We ran DFT (PBEsol) on the (100) surface of SnTaO3 (space group C2) (5.2 Å film) and found that its CBM depth below vacuum is 4.5 eV.
When A15 Nb3Ge (space group Pm-3n) is calculated with OFR2, the density of electronic states g(E) within roughly 0.4 eV on either side of the Fermi level is 1.103 states/eV per atom.
When Sr2Pd5Au5 (space group Pmmm) is calculated with SCAN+rVV10, the density of electronic states g(E) within roughly 0.4 eV on either side of the Fermi level is 0.469 states/eV per atom.
We ran DFT-LDA on Pt substituting for V in B-V2O5 (space group C2/c) (1 in 8) (remark: doubtful) and found that its calculated widest band gap in the vicinity of the Fermi level is 0.919 eV. Experiment gives undoped V2O5 (Pmmn) a band gap of 2.1 eV.
We ran r2SCAN meta-GGA on CoVSi (space group R3̄m) and found that its a is 3.747 Å, its lattice constant c is 19.68 Å, its density is 5.742 g/cc, its mean nearest-neighbour distance is 2.335 Å and its shortest interatomic distance is 2.318 Å.
We ran HSE06 hybrid DFT on a neutral vacant Ni site (5-fold site) in Ga₄ZnNi₃Y₂ (space group P4̄m2) (30-atom supercell, referenced to the pure elements) (remark: doubtful: it includes the strain energy of another functional's geometry) and found that its defect formation enthalpy ΔH_f is 1.0 eV.
When the (100) surface of PtIr₅ (space group Cmmm) (7.7 Å thick film) is calculated with DFT (PBEsol) (remark: doubtful), the density of electronic states g(E) within roughly 0.2 eV on either side of the Fermi level is 1.371 states/eV per atom.
We ran HSE06 hybrid DFT on KBaHgSb (space group F-43m) and found that its conduction-band effective mass is 0.21 m0.
When the (110) surface of Ga₂NP (space group Pmc2₁) (6.1 Å thick film) is calculated with HISS (remark: doubtful: it includes the strain energy of another functional's geometry), the specific surface energy is 0.8 J m⁻².
We ran optPBE-vdW on the (110) surface of GaInYLa (space group P4mm) (7.8 Å thick film) and found that its work function φ is 3.6 eV.
We ran SevenNet-0 (machine-learned potential) on Ti₂Cs₂TeSe₃ (space group P1) and found that its volume per atom is 39 Å³ per atom.
When a Bi dopant on a La site in a sheet of LaFI₂ (1 out of 9) is calculated with optB88-vdW, the calculated widest band gap in the vicinity of the Fermi level is 2.551 eV and the calculated energy gap between occupied and unoccupied states is 2.551 eV.